{"compound": "Tl2TeCl6", "space_group": "No. 225", "system": "+2% uniaxial strain along [001], other dimensions held", "method": "GGA-PBE", "direction-averaged hole mass mh (harmonic mean) [m_e]": 3.966}
{"compound": "3C-SiC", "space_group": "F-43m", "method": "PBE+D4", "direction-averaged hole mass mh (harmonic mean) [m_e]": 0.504, "experiment": "hole mass 0.45 m_e (3C)"}